Task: estimate the rev-vdW-DF2//r2SCAN+rVV10 result for the ligand transfer F* + CCl4 → Cl* + CFCl3, which hands Cl to a top Al atom (originally bonded to 5 F) on α-AlF₃(01-12), five-coordinated site (1.92 nm² supercell) (remark: r2SCAN+rVV10 missed its lab check on barriers; the ligand ends on another atom; the saddle may be that of another motion).
Answer: overall barrier height with desorption, max(E_j − E_i) for state j after state i 0.69 eV

Task: estimate the LAK ΔSCF on r2SCAN geometries result for an In atom (neighbours O at 2.11, 2.14, 2.14, 2.14 and 2.34 Å; nearest metal Ga at 3.12 Å) in amorphous In-Ga-Zn oxide (In:Ga:Zn = 1:2:1) (defect-free, quenched sample 6) (remark: not checked against measurements; a learned potential made the glass).
Answer: core-electron binding energy shift ΔCEBE of In 3d from the In mean in the defect-free film 0.22 eV

Task: estimate the rev-vdW-DF2 result for the reaction Mo(CH2CHCH2)Cp(CO)2* + O* → Mo(CH2CHCH2)(CO)2* + cyclo[CH(O)CHCHCHCH]* on Mo(110) precovered with 4.6 O per nm² (1.75 nm² cell) (remark: this method missed its lab check on clean surfaces' barriers; the barrier may be too low, as DFT didn't follow the whole path; DFT didn't follow the whole path).
Answer: activation barrier with respect to the separately adsorbed reactants 3.63 eV

Q: What does LAK on r2SCAN geometries give for a Ga atom (bonded to 4 O; 3.52 Å from the defect) at an O vacancy (charge 0; the missing O was bonded to 1 Ga and 3 Zn; nearest metals Zn at 1.7 Å, Zn at 1.8 Å, Zn at 1.9 Å, Ga at 3.0 Å and Zn at 3.2 Å) in gallium zinc oxide (amorphous, 1 Ga per 2 Zn) (remark: such values missed their lab check; a learned potential made the glass; includes a lasting rearrangement of the glass)?
A: The ⁷¹Ga quadrupolar coupling constant C_Q is 11.0 MHz.

Q: What does PBEsol on r2SCAN geometries give for the recoil ejection of F from the surface of α-cristobalite SiO₂(101) with 4.9 single silanols per nm² after addition of 0.6 HF per nm² (F atom 1.62 Å below the topmost atom, with 1 F-Si bond to the surface, recoil along the outward surface normal, 1.63 nm² cell, 0 K) (remark: not checked against measurements)?
A: The neutral F removal energy at frozen geometry is 7.46 eV.

Task: estimate the ωB97M-V/SMD//B3LYP-D4 with no outer waters and a literature proton hydration energy result for the aqueous equilibrium [Cr(C2H7O7P2)(H2O)5]²⁺ ⇌ [Cr(C2H6O7P2)(H2O)4]⁺ + H2O + H⁺ (ligand, in any protonation state: 1-hydroxyethane-1,1-diphosphonate) (remark: this method missed its lab check; the method's mean absolute error on like measurements is 4.1 log units).
Answer: −log K_a at 25 °C -10.2 and ΔG° of reaction at 25 °C -58.1 kJ/mol

Task: estimate the r2SCAN on HSE06 geometries result for Ti incorporated on the Mg sublattice paired with Ga incorporated on the Mg sublattice in rock-salt MgO (charge -1, spin 1, about C2v symmetry, nucleus: Ti with 6 O at 2.16 to 2.28 Å, part of the defect and with the most spin) (remark: not checked against measurements).
Answer: C_Q(⁴⁷Ti) -39.3 MHz

Q: What does HSE06+D3(BJ) give for W substituting for Hf near the interface of amorphous HfO₂ on single-layer WSe₂ (2.7 Å into the amorphous HfO2 from interface 1, at a site bonded to 7 O, Fermi level at the VBM of monolayer WSe2, against bcc W and hcp Hf) (remark: one site in one model; includes a wider rearrangement of the stack; a hybrid's energy for a metal is a doubtful reference; not checked against measurements)?
A: The formation energy (q = -2) is 11.02 eV.

Task: estimate the r2SCAN molecular dynamics result for the recoil ejection of AlCl from the surface of rearranged form of amorphous Al2O3 with OH, then modified (OH replaced by Cl: 5.4 per nm²) (kick along the outward normal to the group fragment of 1 Al and 1 Cl as a whole with ligands that it shared with its neighbours, which has 3 Al-O and 1 Cl-Al bonds to the surface and whose Al lies 3.80 Å below the highest atom, 1.11 nm² cell at 0 K, one trajectory after a recoil of 28.84 eV) (remark: a learned potential made the glass).
Answer: magnetic moment within the fragment of 1 Al and 1 Cl's atomic spheres (at 5.74 fs) 0.00 μB, magnetic moment within the fragment of 1 Al and 1 Cl's atomic spheres (at 11.6 fs) 0.00 μB, magnetic moment within the fragment of 1 Al and 1 Cl's atomic spheres (at 17.66 fs) 0.00 μB, magnetic moment within the fragment of 1 Al and 1 Cl's atomic spheres (at 24 fs) 0.00 μB, magnetic moment within the fragment of 1 Al and 1 Cl's atomic spheres (at 30.71 fs) 0.00 μB and magnetic moment within the fragment of 1 Al and 1 Cl's atomic spheres (at 39.05 fs) 0.40 μB

Task: estimate the LAK on r2SCAN geometries result for an O atom (bonded to 2 In, 1 Ga and 1 Zn; 3.73 Å from the defect) at interstitial H (charge -1; as a hydroxyl; nearest metals Zn at 2.6 Å, Zn at 2.7 Å, In at 2.7 Å, Ga at 3.0 Å and Zn at 3.2 Å) in amorphous oxide with a metal composition of In:Ga:Zn = 2:1:2 (remark: such values missed their lab check; a learned potential made the glass; it may ionize in a larger cell; metals trap two of the electrons, and in HSE06 such forms are almost never as stable as charge +1; includes a lasting rearrangement of the glass).
Answer: ¹⁷O C_Q -1.77 MHz

Q: What does PBE0-D3(BJ) on r2SCAN+rVV10 geometries give for the reaction Zr-O + H2S → Zr-SH + H-O of one molecule with one Zr-O bond in vitreous ZrO₂ (lowest-lying among such bonds considered) (remark: barely checked against measurements; a learned potential made the glass; probably about 0.2 eV too low, to judge by coupled cluster on molecules; the search is unsure in glasses with a metal; the molecule may have easier ways to react; the attacked bond doesn't fully break)?
A: The transition-state energy relative to the gas-phase molecule and pristine glass is 0.91 eV.

Q: What does HSE06 on r2SCAN geometries give for an O atom (bonded to 2 In and 2 Ga; to 1 In and 2 Ga without the defect; 3.27 Å from the defect) at interstitial H (charge -1; as a hydroxyl; nearest metals Ga at 2.5 Å, In at 2.5 Å, In at 2.9 Å, In at 2.9 Å and Ga at 2.9 Å) in indium gallium oxide (amorphous, 2 In per 1 Ga) (remark: such values missed their lab check; a learned potential made the glass; metals trap two of the electrons, and in HSE06 such forms are almost never as stable as charge +1; includes a lasting rearrangement of the glass)?
A: The ¹⁷O C_Q is -1.62 MHz.

Q: What does r2SCAN + defect scattering theory give for a missing Al atom paired with the N interstitial in Cu₂Al₃ in P-3m1, #164 (Al(1a) vacancy) (remark: not checked against measurements; only metastable, as the same atoms are lower as a pair)?
A: The Tr(Δρ_0)/(3c) (c → 0) is 36.0 μΩ cm per at.%, the Δρ_0,a/c in the dilute limit is 32.2 μΩ cm per at.% and the specific residual resistivity along the c axis (dilute limit) is 43.4 μΩ cm per at.%.

Q: What does rev-vdW-DF2 give for the transition state for P diffusion into Ru(10-11) (1.5 P·nm⁻², surface ⇄ 2.15–4.3 Å subsurface, most stable sites) (remark: the saddle leads to a state with a displaced host atom)?
A: The frequency ν of the softer of the two P vibrations perpendicular to the diffusion path, host held fixed is 438 cm-1 and the frequency ν of the stiffer of the two P vibrations perpendicular to the diffusion path, host held fixed is 536 cm-1.

Q: What does LAK on r2SCAN geometries give for ZnSe (F-43m) with P on 1.56% of the Se sites (3.4×10²⁰ cm⁻³) (periodic array of neutral dopants, at the undoped r2SCAN lattice, no spin-orbit coupling) (remark: not checked against measurements)?
A: The VBM energy of the doped crystal relative to the pristine VBM, after alignment at the host cores is 0.099 eV, the valence-band-edge spectral weight after doping is 81 %, the percentage contribution of phosphorus to the valence band maximum (VBM) is 8.8 %, the CBM shift upon doping, with host-core alignment is 0.039 eV, the unfolded spectral weight of the conduction band minimum is 99 % and the atom-projected weight of P at the conduction band edge E_C is 0.6 %.

Task: estimate the r2SCAN+rVV10 on rev-vdW-DF2 geometries result for an ordered monolayer of the phosphonic acid C12H27O3P (R-PO(OH)2 → RPO3H* + ½ H2, R = dodecyl) on unmodified aluminum (111) (3.63 × 10¹⁴ molecules/cm², 1 per cell) (remark: this kind of calculation missed its lab check; such changes were mostly too negative; a thicker slab binds a little more weakly).
Answer: work-function modification Δϕ due to the coating -1.80 eV

Task: estimate the r2SCAN result for an In atom (bonded to 5 O; 3.39 Å from the defect) at an O vacancy (charge +2; the missing O was bonded to 3 In and 1 Zn; nearest metals Zn at 1.3 Å, In at 2.3 Å, In at 2.4 Å, In at 2.9 Å and Zn at 3.2 Å) in amorphous In-Zn oxide (In:Zn = 5:1) (remark: such values missed their lab check, which had only other elements; a learned potential made the glass; includes a lasting rearrangement of the glass).
Answer: ¹¹⁵In NMR quadrupolar coupling parameter C_Q 155 MHz and asymmetry parameter η of the electric field gradient tensor 0.60

Task: estimate the ωB97M-V//ωB97X-D3(BJ) result for the gas-phase dissociative electron attachment e⁻ + MnCp(CO)2(PH3) → MnCp(CO)(PH3)⁻ + CO (remark: not checked against measurements; the double hybrid and the other functionals disagree).
Answer: thermochemical onset at 0 K 1.21 eV

Q: What does r2SCAN + one-dimensional multiphonon theory with HSE06 coupling give for Bi incorporated on the Ga sublattice in monoclinic Ga₂O₃ (on Ga bonded to 6 O at 2.00 Å on average, magnetization 1 μB per cell at charge +1 and 0 μB per cell at charge 0) (remark: the host also self-traps holes; such values missed their lab check badly, and real capture can be far faster)?
A: The direct multiphonon-emission cross section for valence-band hole capture at 300 K, q = 0 is 1.2e-17 cm².

Task: estimate the r2SCAN with semicore states result for an O atom (bonded to 3 In and 1 Zn at 1.95 to 2.52 Å) in amorphous In-Ga-Zn oxide (In:Ga:Zn = 10:1:1) (defect-free, quenched sample 5) (remark: such values missed their lab check; a learned potential made the glass).
Answer: ¹⁷O C_Q -2.87 MHz

Q: What does RPBE give for F at the Σ3 symmetric tilt GB (coherent twin, plane (112), axis [1-10]) in bcc W (solute coverage 1.36 atoms/nm²) (remark: the same calculation in r2SCAN missed its lab check)?
A: The E_seg at the most stable site (reference: most stable site in bulk W, negative = bound) is -1.04 eV.

Task: estimate the HSE06-D3(BJ)//r2SCAN+rVV10 result for the ligand transfer F* + AlCl(CH3)2 → Cl* + AlF(CH3)2, which hands Cl to a top Hf atom (originally bonded to 5 F and 3 O; already with 1 Cl in place of as many F) on fluorine-terminated m-HfO₂(-111) with a F surface density of 18.3 nm⁻² (1.31 nm² supercell) (remark: not checked against measurements; the ligand ends on another atom; the starting surface has a lower form; the surface is metastable, as it has a lower form).
Answer: reaction energy from the most strongly bound state found to the separated products 2.03 eV

Task: estimate the r2SCAN + Kubo-Greenwood on PBEsol geometries result for Si randomly substituted for Co in Co₂Si in Pnma, #62 (orientational average without atomic motion, starting from ferromagnetic order, defects on 5% of cobalt positions or 3.1 out of 100 sites in the crystal) (remark: the extrapolation to zero broadening is over 20% unsure; may be somewhat high, as the method gives the perfect crystal a resistivity too; unreliable and perhaps mostly an artifact, as the method gives even the perfect crystal a sizable resistivity; the host has few or slow carriers, so it may be off severalfold; any ferromagnetism of this host is weak, and may not be real; this functional tends to overestimate metals' moments).
Answer: spin-up residual resistivity (spin parallel to the initial moments) 150 μΩ·cm and residual resistivity ρ_↓ of the spin channel antiparallel to the initial magnetic moments 440 μΩ·cm

Task: estimate the r2SCAN-D4/SMD//B3LYP-D4 result for H₃PO₄-induced splitting of Si(CH₃)(OH)₂-NHSiH₃ (SiCN model cluster) at its Si–N bond with H₃O⁺ as co-reactant under aqueous conditions (associative mechanism, 3 additional explicit waters, preformed etchant complex at 1 mol/L) (remark: this method missed its lab check; in ωB97M-V/SMD it lies below a neighboring minimum, so is no barrier from that side).
Answer: relative free energy of TS2 at 25 °C (Si-N cleavage, separated reactants taken as zero) 9.9 kJ/mol

Task: estimate the r2SCAN result for the H interstitial paired with a Ga-on-As antisite in zinc-blende GaAs in F-43m, #216 (charge -1, Cs symmetry, local vibrational mode: the 2nd highest of 3) (remark: the cell may be too small).
Answer: ω_harm 934 cm-1, harmonic vibrational frequency (64-site supercell, single k-point) 960 cm-1 and wavenumber ν̃ in the harmonic approximation for ²H on the defect's H site 675 cm-1

Q: What does PBE0-D3(BJ)//ωB97X-D3(BJ) give for an intermediate of the gas-phase silylation Ir(acac)(cod) + SiHCl3 → Ir(SiCl3)(cod) + Hacac (singlet, whose only reacting bonds are the old Ir-O and the new Ir-Si; Hacac: acetylacetone (enol), acac: acetylacetonate, cod: 1,5-cyclooctadiene) (remark: not checked against measurements)?
A: The enthalpy minus the summed enthalpies of the isolated reactants, all at 298 K is -86.5 kJ/mol.

Task: estimate the r2SCAN result for Mg+Mo co-substituted rocksalt GaN (cation-site fractions: 6.25% Mg, 2.08% Mo) (0 GPa, Ga₄₄Mg₃MoN₄₈ quasirandom supercell, single configuration) (remark: not checked against measurements).
Answer: a 4.233 Å

Task: estimate the RPBE on rescaled r2SCAN geometries result for interstitial N in NbAl3 in I4/mmm (most stable site, N next to 5 Al and 1 Nb, N taken from N2 gas) (remark: not checked against measurements).
Answer: E_sol (no ZPE) 1.11 eV and energy of dissolution (r2SCAN ZPVE included) 1.13 eV

Task: estimate the CCSD(T)//ωB97X-D3(BJ) result for the gas-phase electron-impact dissociative ionization Co(SiH₃)(CO)₂ + e⁻ → Co(SiH₃)(CO)⁺ (rearranged) + CO + 2e⁻ (remark: not checked against measurements; a ground state's spin is unsure).
Answer: thermochemical onset at 0 K 8.40 eV

Q: What does HSE06 on r2SCAN geometries give for a Ga atom (neighbours O at 1.81, 1.87, 1.90 and 1.97 Å; H at 1.78 Å; nearest metal Ga at 2.66 Å; 1.78 Å from the defect) at an O vacancy holding one H (charge 0; as H on metal; the missing O was bonded to 3 Ga; nearest metals Ga at 1.6 Å, Ga at 1.7 Å, Ga at 2.3 Å, Ga at 3.3 Å and Ga at 3.4 Å) in amorphous Ga-Zn oxide (Ga:Zn = 5:1) (remark: a learned potential made the glass; this form is never the stable one in HSE06)?
A: The s-like net spin within the atom's PAW radius is 0.014 electrons, the p spin population ρ_p inside the atom's PAW sphere is 0.028 electrons and the d-orbital spin population in the atom's PAW sphere is 0.016 electrons.

Task: estimate the ωB97M-V/SMD//B3LYP-D4 with no outer waters result for [Ce(C₄H₅NO₄)(H₂O)₆]+ in water (tricapped trigonal prismatic, doublet, ligand bound by 1 amine N and 2 carboxyl O; ligand, in any protonation state: iminodiacetate) (remark: a structure keeps a stray imaginary mode).
Answer: IAO partial charge of Ce 1.38 e, intrinsic atomic orbital charge on the iminodiacetate ligand -1.28 e, average intrinsic atomic orbital (IAO) charge per coordinated water molecule 0.15 e, IAO partial charge of the most positively charged hydrogen atom 0.425 e and Ce atomic spin density 1.01

Task: estimate the HSE06 result for a missing B atom paired with Si incorporated on the B sublattice in cubic BAs in F-43m, #216 (ground-state configuration in each charge state) (remark: not checked against measurements).
Answer: lowest of the three principal elastic dipole components, charge -1, Fermi level pinned to the VBM (positive = lattice dilation) 2.6 eV, middle eigenvalue of the elastic dipole tensor, charge state -1, E_F at the valence band maximum (positive for lattice expansion) 12.4 eV and largest eigenvalue of the defect force-dipole tensor at charge -1, with the Fermi level at the valence band edge (positive when the defect expands the lattice) 14.3 eV